* AuInSb [P3m1], (11-20) surface, 6.1 Å film: HSE06 electron work function 4.5 eV